Simulation summary

r2SCAN with HSE06's shift gives amorphous SnAlZnHfOx (Sn:Al:Zn:Hf = 64:17:13:6) (remark: a learned potential made the glass) a theoretical Tauc gap of 2.71 eV and a refractive index n at λ = 633 nm of 2.023.
r2SCAN with HSE06's shift predicts that amorphous LaZrOx (La:Zr = 71:29) (remark: a learned potential made the glass) has a theoretical Tauc gap of 5.12 eV and a refractive index n at λ = 633 nm of 2.098.
r2SCAN with HSE06's shift predicts that amorphous Ge–Te–Se (33 at.% Ge, 61 at.% Te and 6 at.% Se) (remark: a learned potential made the glass; this method failed a lab check: Tauc gap, between like materials) has a theoretical Tauc gap of 0.520 eV.
r2SCAN with HSE06's shift predicts that amorphous Ge14Sb6Te68Se12 (remark: a learned potential made the glass; this method failed a lab check: Tauc gap, between like materials) has a theoretical Tauc gap of 0.764 eV.